When TaRuSb [F-43m] is calculated with DFT (r2SCAN), the bulk modulus B is 192 GPa.

When Rb3RhF6 [Fm-3m] is calculated with r²SCAN+rVV10, the calculated density is 4.23 g cm⁻³, the decomposition energy (negative if stable) is 18 meV/atom and the cohesive energy per atom is 3.98 eV per atom.